Computed values

Calculations on Bi<sub>2</sub>O<sub>3</sub> (P4/nmm) (orbitals: Bi O) with r2SCAN+D4 yield a theoretical minimum vertical gap of the isolated monolayer minus its band gap of 0.46 eV, a single-layer E<sub>vac</sub> − E<sub>VBM</sub> (E<sub>vac</sub> − E<sub>F</sub> for a metal) of 3.47 eV, a work function difference ΔΦ between the two faces of a free-standing layer of 0.00 eV, a theoretical bandgap difference ΔE<sub>g</sub> (isolated layer minus bulk crystal) of 0.46 eV and a net magnetic moment per unit area of a freestanding monolayer of 0 μB per nm².
Calculations on PbBi2O4 (Pcc2) with optB86b-vdW yield a theoretical minimum vertical gap of the isolated monolayer minus its band gap of 0.00 eV, a single-layer E<sub>vac</sub> − E<sub>VBM</sub> (E<sub>vac</sub> − E<sub>F</sub> for a metal) of 4.77 eV, a work function difference ΔΦ between the two faces of a free-standing layer of 0.00 eV, a theoretical bandgap difference ΔE<sub>g</sub> (isolated layer minus bulk crystal) of 0.16 eV and a net magnetic moment per unit area of a freestanding monolayer of 0 μB per nm².
Calculations on UO<sub>2</sub>(SO<sub>4</sub>) (C2/m) with r2SCAN+rVV10 yield a theoretical minimum vertical gap of the isolated monolayer minus its band gap of 0.00 eV, a single-layer E<sub>vac</sub> − E<sub>VBM</sub> (E<sub>vac</sub> − E<sub>F</sub> for a metal) of 8.90 eV, a work function difference ΔΦ between the two faces of a free-standing layer of 0.00 eV, a theoretical bandgap difference ΔE<sub>g</sub> (isolated layer minus bulk crystal) of 0.22 eV and a net magnetic moment per unit area of a freestanding monolayer of 0 μB per nm².
With r2SCAN+rVV10, we obtain for Pb2InTe2I (Cmcm) (orbitals: I In Pb Te) a theoretical minimum vertical gap of the isolated monolayer minus its band gap of 0.02 eV, a single-layer E<sub>vac</sub> − E<sub>VBM</sub> (E<sub>vac</sub> − E<sub>F</sub> for a metal) of 4.15 eV, a work function difference ΔΦ between the two faces of a free-standing layer of 0.00 eV, a theoretical bandgap difference ΔE<sub>g</sub> (isolated layer minus bulk crystal) of 0.73 eV and a net magnetic moment per unit area of a freestanding monolayer of 0 μB per nm².